alpha-aluminum(III) oxide (space group R$\bar{3}$c), point defect Ir$_\text{Al}$, charge -1, spin 1/2, about C1 symmetry, nucleus: O with 3 Al at 1.77 to 1.89 Å and 1 Ir at 2.20 Å, 2.2 Å from the atom with the most spin
functional: HSE06
isotropic hyperfine interaction with the oxygen-17 nucleus: -102 MHz
anisotropic ¹⁷O hyperfine coupling constant b (A∥ = a + 2b): -16.3 MHz
quadrupolar coupling constant χ of oxygen-17: 2.20 MHz
EFG asymmetry parameter η: 0.49
N↑ − N↓ in the atom's Voronoi cell: 0.102 electrons
s-orbital spin population in the atom's PAW sphere: 0.011 electrons

hafnium(IV) oxide (space group Pca2$_1$), C$_\text{O}$-La$_\text{Hf}$, charge 0, spin 1/2, on the O site with 4 Hf at a mean 2.18 Å, about C1 symmetry, nucleus: Hf with 6 O at 2.05 to 2.17 Å and 1 C at 2.57 Å, 2.57 Å from the atom with the most spin
functional: PBEsol on HSE06 geometries
remark: the electron may be partly the host's own
N↑ − N↓ in the atom's Voronoi cell: 0.067 electrons

low-cristobalite SiO$_2$(101) carrying 4.9 single (Q³) SiOH groups per 100 Å², reaction Zn-O-H* + SiH(NMe2)3 → Zn-O-SiH(NMe2)2* + HNMe2 (next cycle's ligand exchange; following O-H* + ZnMe2 → O-ZnMe* + CH4 and then O-ZnMe* + H2O → O-Zn(OH)* + CH4; the grafted Zn is bonded to one O and one OH of the surface), slab area 1.63 nm² per cell
functional: HSE06-D3(BJ)//r2SCAN+rVV10
remark: r2SCAN+rVV10 missed its lab check on barriers; a higher saddle may lie on the way; the barrier may be largely the molecule's release from another site; the by-product is still bonded; the reference surface relaxed to a lower form
reverse barrier height measured from the adsorbed product state: 0.06 eV

amorphous In-Ga oxide (In:Ga = 1:1), In atom (bonded to 5 O; to 6 O without the defect; 3.68 Å from the defect) at interstitial H (charge -1; as a hydroxyl; nearest metals In at 2.4 Å, Ga at 2.4 Å, Ga at 2.5 Å, Ga at 2.8 Å and Ga at 3.1 Å)
functional: HSE06 on r2SCAN geometries
remark: such values missed their lab check, which had only other elements; a learned potential made the glass; it may ionize in a larger cell; metals trap two of the electrons, and in HSE06 such forms are almost never as stable as charge +1
nuclear quadrupole interaction constant C_Q(¹¹⁵In): -263 MHz

Mo((CH$_3$)$_3$CN)2(N(CH$_3$)$_2$)2* → Mo(CH$_3$C(CH$_2$)(CH$_3$)N)((CH$_3$)$_3$CN)(N(CH$_3$)$_2$)2* + H* on Mo(321) with 5.4 CO/nm² preadsorbed, cell cross-section 1.67 nm^2
functional: rev-vdW-DF2
length of the breaking C-H bond in the transition state: 1.56 Å
magnitude of the TS imaginary frequency with the slab atoms held fixed: 1044 1/cm
net QTAIM charge on the adsorbate in the transition state: -1.34 e
ZPE difference between transition state and initial state: -0.14 eV

c-elemental silicon, S$_\text{Si}$-N$_\text{i}$, charge 0, spin 1/2, about Cs symmetry, nucleus: Si with 4 Si at 2.36 to 2.37 Å, 3.8 Å from the atom with the most spin, mean of 2 alike
functional: PBEsol on HSE06 geometries
remark: the cell is far too small for this state
N↑ − N↓ in the atom's Voronoi cell: 0.015 electrons

Ge(100)-p(2×2) with tilted dimers and no adsorbates, reaction Si2Cl6 → SiCl3* + SiCl3* (dissociative adsorption; SiCl3 = trichlorosilyl), periodic surface cell, 1.28 nm²
functional: r2SCAN+rVV10
remark: not checked against measurements
product energy referenced to the separated reactants: -2.43 eV